Calculated properties

When the reaction SnH4(g) + H* → SnH3* + H2(g) (exchange with a surface group; the two bonds swap partners) at a surface Si atom that is rebonded to a step on H-terminated Si(001)-(2×1) with rebonded SB steps (in-plane supercell area 4.73 nm²) is calculated with transition-state theory on HSE06-D3(BJ)//r2SCAN+rVV10 with a CCSD(T) cluster correction (remark: not checked against measurements; a lower path may exist), the log₁₀ of the rate of crossing the barrier from the gas, per free site, in s⁻¹, at p = 1 Torr and T = 400 °C is -13.7, the log₁₀ of the rate of crossing the barrier from the gas, per free site, in s⁻¹, at p = 1 Torr and T = 600 °C is -9.7, the log₁₀ of the rate of crossing the barrier from the gas, per free site, in s⁻¹, at p = 1 Torr and T = 800 °C is -7.2, the log₁₀ of the rate of crossing the barrier from the gas, per free site, in s⁻¹, at p = 1 Torr and T = 1000 °C is -5.4, the log10 k_ads→TS (k in s⁻¹) at 400 °C is -6.5 and the log10 k_ads→TS (k in s⁻¹) at 600 °C is -2.1.

When the etch step (*O)SiF3 + HCl(g) → *OH + SiClF3(g) (HCl breaking the last Si-O back bond; once the site has reacted with 1 HF) on α-quartz SiO₂(0001) slab terminated with 9.7 fluorine atoms per nm² (A_cell = 1.44 nm²) is calculated with transition-state theory on r2SCAN+rVV10 (remark: this method missed its lab check on barriers; a higher saddle may lie on the way), the base-10 logarithm of the reaction rate in s⁻¹ per unoccupied site, starting from the gaseous reactant at 1 Torr and 25 °C is -20.6, the base-10 logarithm of the reaction rate in s⁻¹ per unoccupied site, starting from the gaseous reactant at 1 Torr and 250 °C is -11.0, the base-10 logarithm of the reaction rate in s⁻¹ per unoccupied site, starting from the gaseous reactant at 1 Torr and 600 °C is -5.8, the log10 of the elementary-step rate constant in s⁻¹ from the adsorbed state at T = 25 °C is -15.0 and the log10 of the elementary-step rate constant in s⁻¹ from the adsorbed state at T = 250 °C is -4.2.